DFT results

| crystal | system | theory | remark | result |
|---|---|---|---|---|
| amorphous In-Ga-Zn oxide (In:Ga:Zn = 1:4:1) | O atom (bonded to 3 Ga; 3.91 Å from the defect) at interstitial H (charge +1; as a hydroxyl; nearest metals Ga at 2.4 Å, Ga at 2.4 Å, Zn at 2.4 Å, Ga at 2.8 Å and Zn at 3.1 Å) | r2SCAN | such values missed their lab check; a learned potential made the glass | quadrupole coupling C_Q of ¹⁷O 4.43 MHz; field-gradient asymmetry η 0.63 |
| a-InGaO (In:Ga = 2:1) | O atom (neighbours In at 2.05 Å (which has 5 O), In at 2.09 Å (5 O), In at 2.19 Å (6 O); 2.8 Å from the defect) at interstitial H (charge -1; as H on metal; nearest metals Ga at 1.6 Å, In at 2.3 Å, In at 2.9 Å, In at 3.5 Å and In at 3.6 Å) | r2SCAN | such values missed their lab check; a learned potential made the glass; usually not the lowest form at this charge; includes a lasting rearrangement of the glass; the sign means little, as η is near 1 | quadrupole coupling C_Q of ¹⁷O -5.25 MHz; field-gradient asymmetry η 0.89 |
| amorphous Ga-Zn oxide (Ga:Zn = 1:2) | O atom (bonded to 1 Ga and 3 Zn; 3.71 Å from the defect) at interstitial H (charge -1; as a hydroxyl; nearest metals Ga at 2.4 Å, Zn at 2.4 Å, Zn at 2.5 Å, Zn at 2.6 Å and Zn at 2.7 Å) | HSE06 on r2SCAN geometries | such values missed their lab check; a learned potential made the glass; metals trap two of the electrons, and in HSE06 such forms are almost never as stable as charge +1 | quadrupole coupling C_Q of ¹⁷O -1.91 MHz |
| a-InGaO (In:Ga = 3:1) | O atom (bonded to 2 In and 1 Ga; 3.32 Å from the defect) at an O vacancy holding one H (charge +1; as H on metal; the missing O was bonded to 3 In and 1 Ga; nearest metals In at 2.1 Å, In at 2.1 Å, Ga at 2.4 Å, In at 2.6 Å and In at 3.6 Å) | LAK on r2SCAN geometries | such values missed their lab check; a learned potential made the glass | quadrupole coupling C_Q of ¹⁷O 5.42 MHz |
| amorphous indium gallium zinc oxide with an atomic ratio of In:Ga:Zn = 2:3:1 | O atom (neighbours Ga at 1.86 Å (which has 5 O), Ga at 1.92 Å (3 O), In at 2.21 Å (6 O); 2.36 Å from the defect) at an O vacancy with one H 2.9 Å away (charge -1; as H on metal; the missing O was bonded to 1 In and 2 Ga; the metals nearest to the vacant site are Ga at 1.4 Å, Ga at 1.6 Å, In at 2.2 Å, Ga at 2.8 Å and Ga at 3.5 Å) | LAK on r2SCAN geometries | such values missed their lab check; a learned potential made the glass; metals trap two of the electrons, and in HSE06 such forms are almost never as stable as charge +1 | quadrupole coupling C_Q of ¹⁷O 6.62 MHz; field-gradient asymmetry η 0.29 |
| a-InZnO (In:Zn = 2:1) | O atom (bonded to 2 In and 2 Zn; 3.15 Å from the defect) at interstitial H (charge -1; as H on metal; nearest metals In at 1.8 Å, In at 1.9 Å, Zn at 2.9 Å, In at 3.0 Å and In at 3.2 Å) | r2SCAN | such values missed their lab check; a learned potential made the glass; usually not the lowest form at this charge | quadrupole coupling C_Q of ¹⁷O -2.30 MHz; field-gradient asymmetry η 0.28 |
| am-In2O3 | O atom (bonded to 4 In; 3.90 Å from the defect) at interstitial H (charge -1; as a hydroxyl; nearest metals In at 2.5 Å, In at 2.6 Å, In at 2.7 Å, In at 2.8 Å and In at 2.9 Å) | LAK on r2SCAN geometries | such values missed their lab check; a learned potential made the glass; it may ionize in a larger cell; metals trap two of the electrons, and in HSE06 such forms are almost never as stable as charge +1; includes a lasting rearrangement of the glass | quadrupole coupling C_Q of ¹⁷O 2.63 MHz |
| amorphous In-Ga-Zn oxide (In:Ga:Zn = 1:3:6) | O atom (bonded to 1 Ga and 2 Zn at 1.83 to 2.02 Å), defect-free, quenched sample 6 | r2SCAN with semicore states | such values missed their lab check; a learned potential made the glass | quadrupole coupling C_Q of ¹⁷O 4.98 MHz |
| amorphous In-Ga-Zn oxide (In:Ga:Zn = 1:3:2) | O atom (bonded to 2 In and 2 Zn; 3.47 Å from the defect) at an O vacancy (charge 0; the missing O was bonded to 1 In, 1 Ga and 2 Zn; nearest metals In at 1.5 Å, Zn at 1.8 Å, Ga at 2.0 Å, Zn at 2.5 Å and Ga at 3.6 Å) | HSE06 on r2SCAN geometries | such values missed their lab check; a learned potential made the glass | quadrupole coupling C_Q of ¹⁷O 2.06 MHz |
| amorphous indium gallium zinc oxide with an atomic ratio of In:Ga:Zn = 3:2:1 | O atom (bonded to 1 In, 1 Ga and 1 Zn at 1.83 to 2.11 Å), sample 8, generated by quenching, no defect introduced | r2SCAN with semicore states | such values missed their lab check; a learned potential made the glass; the sign means little, as η is near 1 | quadrupole coupling C_Q of ¹⁷O 4.43 MHz |
| a-InGaO (In:Ga = 1:2) | O atom (bonded to 3 Ga at 1.87 to 2.07 Å), sample 4, generated by quenching, no defect introduced | LAK on r2SCAN geometries | such values missed their lab check; a learned potential made the glass | quadrupole coupling C_Q of ¹⁷O 3.34 MHz |
| amorphous In-Ga oxide (In:Ga = 1:5) | O atom (bonded to 3 Ga; 2.82 Å from the defect) at an O vacancy holding one H (charge -1; as H on metal; the missing O was bonded to 3 Ga; nearest metals Ga at 1.9 Å, Ga at 2.1 Å, Ga at 2.2 Å, Ga at 3.2 Å and Ga at 3.3 Å) | r2SCAN | such values missed their lab check; a learned potential made the glass; metals trap two of the electrons, and in HSE06 such forms are almost never as stable as charge +1 | quadrupole coupling C_Q of ¹⁷O 4.83 MHz; field-gradient asymmetry η 0.71 |
| amorphous In-Ga-Zn oxide (In:Ga:Zn = 2:1:2) | O atom (bonded to 1 In and 2 Ga; 2.94 Å from the defect) at an O vacancy holding one H (charge +1; as H on metal; the missing O was bonded to 2 In and 1 Zn; nearest metals In at 2.0 Å, Zn at 2.1 Å, In at 2.1 Å, Zn at 2.9 Å and Ga at 3.6 Å) | HSE06 on r2SCAN geometries | such values missed their lab check; a learned potential made the glass | quadrupole coupling C_Q of ¹⁷O 5.10 MHz |
| a-GaZnO (Ga:Zn = 2:1) | O atom (bonded to 2 Ga and 1 Zn at 1.82 to 2.05 Å), sample 6, generated by quenching, no defect introduced | LAK on r2SCAN geometries | such values missed their lab check; a learned potential made the glass | quadrupole coupling C_Q of ¹⁷O -4.58 MHz |
| amorphous InGaZnO4 | O atom (bonded to 2 Ga and 1 Zn; 2.82 Å from the defect) at an O vacancy holding one H (charge -1; as H on metal; the missing O was bonded to 1 Ga and 3 Zn; nearest metals Zn at 1.6 Å, Zn at 1.8 Å, Ga at 1.9 Å, Zn at 2.0 Å and In at 3.4 Å) | r2SCAN | such values missed their lab check; a learned potential made the glass; metals trap two of the electrons, and in HSE06 such forms are almost never as stable as charge +1 | quadrupole coupling C_Q of ¹⁷O 3.10 MHz; field-gradient asymmetry η 0.73 |
| amorphous Ga-Zn oxide (Ga:Zn = 1:1) | O atom (bonded to 2 Ga and 1 Zn; 2.47 Å from the defect) at interstitial H (charge -1; as a hydroxyl; nearest metals Zn at 2.2 Å, Ga at 2.5 Å, Zn at 2.5 Å, Zn at 2.7 Å and Ga at 3.0 Å) | LAK on r2SCAN geometries | such values missed their lab check; a learned potential made the glass; metals trap two of the electrons; the sign means little, as η is near 1 | quadrupole coupling C_Q of ¹⁷O 4.15 MHz |
| amorphous In-Zn oxide (In:Zn = 1:2) | O atom (bonded to 2 In and 2 Zn at 1.97 to 2.20 Å), defect-free, quenched sample 3 | r2SCAN with semicore states | such values missed their lab check; a learned potential made the glass | quadrupole coupling C_Q of ¹⁷O 1.63 MHz |
| amorphous In-Zn oxide (In:Zn = 5:1) | O atom (bonded to 3 In and 1 Zn; 3.01 Å from the defect) at an O vacancy (charge +2; the missing O was bonded to 2 In and 1 Zn; nearest metals Zn at 2.1 Å, In at 2.5 Å, In at 2.5 Å, Zn at 2.6 Å and In at 3.4 Å) | r2SCAN | such values missed their lab check; a learned potential made the glass | quadrupole coupling C_Q of ¹⁷O 2.99 MHz; field-gradient asymmetry η 0.46 |
| a-GaZnO (Ga:Zn = 1:5) | O atom (bonded to 1 Ga and 2 Zn; 3.24 Å from the defect) at an O vacancy holding one H (charge +1; as H on metal; the missing O was bonded to 1 Ga and 3 Zn; nearest metals Ga at 1.8 Å, Zn at 2.0 Å, Zn at 2.5 Å, Zn at 2.7 Å and Ga at 3.2 Å) | LAK on r2SCAN geometries | such values missed their lab check; a learned potential made the glass | quadrupole coupling C_Q of ¹⁷O 5.43 MHz |
| amorphous indium gallium zinc oxide with an atomic ratio of In:Ga:Zn = 4:1:1 | O atom (bonded to 4 In; to 3 In and 1 Zn without the defect; 2.35 Å from the defect) at an O vacancy with one H 2.6 Å away (charge -1; as H on metal; the missing O was bonded to 3 In and 1 Zn; the metals nearest to the vacant site are Ga at 1.7 Å, In at 1.7 Å, In at 2.5 Å, In at 2.9 Å and Zn at 3.2 Å) | HSE06 on r2SCAN geometries | such values missed their lab check; a learned potential made the glass; metals trap two of the electrons, and in HSE06 such forms are almost never as stable as charge +1 | quadrupole coupling C_Q of ¹⁷O -2.36 MHz |
| a-GaZnO (Ga:Zn = 5:1) | O atom (bonded to 3 Ga; 2.62 Å from the defect) at interstitial H (charge +1; as a hydroxyl; nearest metals Ga at 2.4 Å, Ga at 2.4 Å, Ga at 2.6 Å, Zn at 2.7 Å and Zn at 3.1 Å) | HSE06 on r2SCAN geometries | such values missed their lab check; a learned potential made the glass; the sign means little, as η is near 1 | quadrupole coupling C_Q of ¹⁷O 4.88 MHz |
| amorphous In-Ga-Zn oxide (In:Ga:Zn = 1:2:1) | O atom (bonded to 2 In and 1 Ga; 3.60 Å from the defect) at an O vacancy holding one H (charge -1; as H on metal; the missing O was bonded to 2 In and 1 Ga; nearest metals Zn at 1.6 Å, Ga at 1.7 Å, In at 2.3 Å, In at 2.5 Å and In at 3.7 Å) | r2SCAN | such values missed their lab check; a learned potential made the glass; metals trap two of the electrons, and in HSE06 such forms are almost never as stable as charge +1 | quadrupole coupling C_Q of ¹⁷O 5.37 MHz; field-gradient asymmetry η 0.25 |
| a-InZnO (In:Zn = 1:5) | O atom (bonded to 4 Zn; 3.95 Å from the defect) at interstitial H (charge +1; as a hydroxyl; nearest metals Zn at 2.3 Å, Zn at 2.4 Å, Zn at 2.6 Å, Zn at 2.7 Å and Zn at 2.8 Å) | HSE06 on r2SCAN geometries | such values missed their lab check; a learned potential made the glass; includes a lasting rearrangement of the glass | quadrupole coupling C_Q of ¹⁷O -2.04 MHz |